DFT results

Compound	System	Theory	Remark	Energy change on adsorption of the intact molecule (negative if bound) [eV]
amorphous Si3N4 surface with 4.3 NH2 nm⁻² and 4.3 NH nm⁻²	Mo(C6H6)2 adsorbed, in-plane cell area 1.16 nm²	optB88-vdW//r2SCAN+rVV10	not checked against measurements; a structure isn't fully relaxed; one patch of a glass that a learned potential made; the slab has a lower form	-0.92
a-SiO2 (4.1 OH/nm²)	(cyclopentadienyl)tris(dimethylamido)hafnium adsorbed on a full inhibitor layer of pivalic acid (bound by tBuCOOH + OH* → C5H9O2* + H2O; 2.8 per nm²), in-plane cell area 1.45 nm²	rev-vdW-DF2//r2SCAN+rVV10	not checked against measurements; one patch of a glass that a learned potential made; the slab has a lower form	-0.83
Ru(0001) (clean surface)	tetrakis(dimethylamido)hafnium adsorbed on a full inhibitor layer of acetic acid (bound by AcOH → C2H3O2* + ½ H2; 7.6 per nm²), less one molecule per cell,, in-plane cell area 1.57 nm²	r2SCAN+rVV10	not checked against measurements	-0.62
bare W(110)	pentakis(dimethylamido)tantalum adsorbed on a full inhibitor layer of acetic acid (bound by AcOH → C2H3O2* + ½ H2; 7.4 per nm²), less one molecule per cell,, 1.48 nm² cell	r2SCAN+rVV10	not checked against measurements	-0.61